DFT results

DFT-PBEsol gives wurtzite AlN:Mg (6.25% of cation sites) with compensating N vacancies (2.08% of N sites) (no applied stress, one SQS realization with cell contents Al$_{45}$Mg$_{3}$N$_{47}$, uniformly poled (one domain)) (remark: not checked against measurements) an e33 piezoelectric coefficient of 1.70 C/m2, an e31 piezoelectric coefficient of -0.60 C/m2, an e15 piezoelectric coefficient of -0.36 C/m2 and an effective e$_{31}$ of a clamped film of -1.18 C/m2.
r2SCAN+rVV10 gives Mn-substituted polar orthorhombic ZrO$_{2}$ with Mn on 6.25% of cation sites and 3.12% of the O sites vacant to compensate it (zero stress, single Zr$_{30}$Mn$_{2}$O$_{62}$ SQS, single domain, axis 1 ∥ long axis, axis 3 ∥ P (fluorite reference)) (remark: not checked against measurements) an e33 piezoelectric coefficient of -1.29 C/m2, an e31 piezoelectric coefficient of -1.30 C/m2, an e32 piezoelectric coefficient of -1.75 C/m2, an e15 piezoelectric coefficient of -0.18 C/m2 and an e24 piezoelectric coefficient of 0.63 C/m2.
DFT (r2SCAN) gives Hf$_{0.5}$Zr$_{0.5}$O$_{2}$ (polar orthorhombic, No. 29) doped with Sc and Nb on 12.5% and 12.5% of the cation sites respectively (zero stress, single Hf$_{12}$Zr$_{12}$Sc$_{4}$Nb$_{4}$O$_{64}$ SQS, single domain, axis 1 ∥ long axis, axis 3 ∥ P (fluorite reference)) (remark: not checked against measurements) an e33 piezoelectric coefficient of -1.49 C/m2, an e31 piezoelectric coefficient of -2.59 C/m2, an e32 piezoelectric coefficient of -1.95 C/m2, an e15 piezoelectric coefficient of -0.46 C/m2 and an e24 piezoelectric coefficient of 0.70 C/m2.
hybrid DFT (HSE06) gives ZrO$_{2}$ (polar orthorhombic, Pca2_1) co-doped with Al on 6.25% and Sc on 6.25% of cation sites, with charge-compensating vacancies on 3.12% of the O sublattice (zero stress, single Zr$_{28}$Al$_{2}$Sc$_{2}$O$_{62}$ SQS, single domain, axis 1 ∥ long axis, axis 3 ∥ P (fluorite reference)) (remark: not checked against measurements; the polar phase is strongly distorted; a more distorted form of the stress-free polar phase is lower) an e33 piezoelectric coefficient of -1.83 C/m2, an e31 piezoelectric coefficient of -1.05 C/m2, an e32 piezoelectric coefficient of -1.51 C/m2, an e15 piezoelectric coefficient of -0.07 C/m2 and an e24 piezoelectric coefficient of 0.78 C/m2.
DFT-PBEsol gives polar orthorhombic (Pca21) Hf0.5Zr0.5O2 with Ge on 3.12% of the cation sites (stress-free, one quasi-random Zr16Hf15GeO64 cell, single domain, axis 1 the long one and 3 along the polarization as counted from fluorite) (remark: not checked against measurements) an e33 piezoelectric coefficient of -1.51 C/m2, an e31 piezoelectric coefficient of -1.80 C/m2, an e32 piezoelectric coefficient of -1.65 C/m2, an e15 piezoelectric coefficient of -0.30 C/m2 and an e24 piezoelectric coefficient of 0.78 C/m2.
hybrid DFT (HSE06) predicts that (Mg, Nb)-codoped w-GaN with Mg on 25% and Nb on 12.5% of cation sites (no applied stress, one SQS realization with cell contents Ga$_{30}$Mg$_{12}$Nb$_{6}$N$_{48}$, uniformly poled (one domain)) (remark: not checked against measurements) has an e33 piezoelectric coefficient of 1.17 C/m2, an e31 piezoelectric coefficient of -0.37 C/m2, an e15 piezoelectric coefficient of -0.22 C/m2 and an effective e$_{31}$ of a clamped film of -0.82 C/m2.
r2SCAN+rVV10 gives La-doped wurtzite AlN with La on 8.33% of cation sites, filling adjacent (0001) planes one after another (relaxed lattice, Al$_{44}$La$_{4}$N$_{48}$ simulation cell, single ferroelectric domain) (remark: not checked against measurements) an e33 piezoelectric coefficient of 1.60 C/m2, an e31 piezoelectric coefficient of -0.54 C/m2, an e15 piezoelectric coefficient of -0.49 C/m2 and an effective e$_{31}$ of a clamped film of -1.07 C/m2.
r2SCAN+rVV10 gives (Mg, V)-codoped w-AlN with Mg on 33.3% and V on 16.7% of cation sites (no applied stress, one SQS realization with cell contents Al$_{24}$Mg$_{16}$V$_{8}$N$_{48}$, uniformly poled (one domain)) (remark: not checked against measurements; functionals disagree widely) an e33 piezoelectric coefficient of 2.13 C/m2.
r2SCAN+rVV10 predicts that N-substituted o-ZrO$_{2}$ (Pca2₁, polar) with N on 3.12% of anion sites and compensating vacancies on 1.56% of O sites (cell and ions relaxed to zero stress, Zr$_{32}$O$_{61}$N$_{2}$ cell, single-domain state, 1 along the long axis, 3 along P measured from the fluorite phase) (remark: not checked against measurements) has an e33 piezoelectric coefficient of -1.26 C/m2, an e31 piezoelectric coefficient of -1.32 C/m2, an e32 piezoelectric coefficient of -1.66 C/m2, an e15 piezoelectric coefficient of -0.18 C/m2 and an e24 piezoelectric coefficient of 0.71 C/m2.
DFT (LDA) predicts that polar orthorhombic (Pca21) HfO2 with Sc on 12.5% of the cation sites and compensating vacancies on 3.12% of the O sites ((111) film at -2% biaxial strain, one quasi-random Hf28Sc4O62 cell, single domain, axis 1 the long one and 3 along the polarization as counted from fluorite) (remark: not checked against measurements) has an e33 piezoelectric coefficient of -0.89 C/m2, an e31 piezoelectric coefficient of 0.23 C/m2, an e32 piezoelectric coefficient of -1.24 C/m2, an e15 piezoelectric coefficient of 0.27 C/m2 and an e24 piezoelectric coefficient of 0.72 C/m2.
DFT-PBEsol gives Y-substituted polar orthorhombic Hf$_{0.5}$Zr$_{0.5}$O$_{2}$ with Y on 6.25% of cation sites and 1.56% of the O sites vacant to compensate it (single-domain (111) epitaxial film at -2% in-plane biaxial strain, single Hf$_{15}$Zr$_{15}$Y$_{2}$O$_{63}$ SQS, 1 ∥ long axis, 3 ∥ polarization defined relative to the fluorite phase) (remark: not checked against measurements) an e33 piezoelectric coefficient of -1.70 C/m2, an e31 piezoelectric coefficient of -0.77 C/m2, an e32 piezoelectric coefficient of -1.58 C/m2, an e15 piezoelectric coefficient of -0.08 C/m2 and an e24 piezoelectric coefficient of 0.78 C/m2.
DFT (LDA) gives Ba-substituted polar orthorhombic HfO$_{2}$ with Ba on 3.12% of cation sites and 1.56% of the O sites vacant to compensate it (single-domain (001) epitaxial film at -2% in-plane biaxial strain, single Hf$_{31}$BaO$_{63}$ SQS, 1 ∥ long axis, 3 ∥ polarization defined relative to the fluorite phase) (remark: not checked against measurements) an e33 piezoelectric coefficient of -1.06 C/m2, an e31 piezoelectric coefficient of -0.76 C/m2, an e32 piezoelectric coefficient of -1.60 C/m2, an e15 piezoelectric coefficient of 0.00 C/m2 and an e24 piezoelectric coefficient of 0.74 C/m2.